DFT results

Compound; Symmetry; System; Method; Remark; Result; experimental value
InAl3P3As; R3m, No. 160; neutral indium-site vacancy, cell size N_atoms = 32; PBEsol+D3(BJ); doubtful: the moment doesn't fit the electron count, so bands are partly filled on this k-mesh; "computed largest Eg near the Fermi energy 0.813 eV; computed HOMO-LUMO gap 0.000 eV"; -
CuSn4; P4/nbm, No. 125; (100) face, film thickness 9.4 Å; HSEsol+SOC; -; density of states N(E) averaged over approximately EF ± 0.2 eV 0.393 states/eV per atom; -
MnAl2O4 spinel; -; -; PBEsol+U+SOC; not the ground state; "largest on-site spin moment 4.610 μ_B; largest absolute orbital contribution to an atom's magnetic moment 0.001 μ_B"; ordered moment 3.91 μB (cubic, for Mn, 4.2 K)
MnFe2Pt; I4/mmm, No. 139; -; MACE-MPA-0 (machine-learned potential); "not the ground state; doubtful: it relaxed to a cell whose proportions differ from the given one's by over 8%"; "G_Hill 76.05 GPa; E_VRH 194.8 GPa; elastic constant C11 296.7 GPa; elastic constant C12 140.5 GPa; elastic constant C13 126.5 GPa; elastic constant C33 128.4 GPa"; -
Zr3MoW; Cmcm; -; r2SCAN meta-GGA; -; computed energy gap 0.0 eV; -
LiCa4B3N6; Im-3m, No. 229; neutral hydrogen interstitial defect, cell size N_atoms = 28; DSH; -; "computed HOMO-LUMO gap 1.716 eV; net spin magnetisation per cell 1 μ_B; largest on-site spin moment 0.150 μ_B"; -
HfNi6Ge6; P6/mmm, No. 191; (10-11) face, film thickness 11.4 Å; BEEF-vdW; -; work function 4.9 eV; -
Mg2LaY2; Cmcm, No. 63; (001) face, film thickness 5.5 Å; r2SCAN+SOC; -; density of states N(E) averaged over approximately EF ± 0.2 eV 1.192 states/eV per atom; -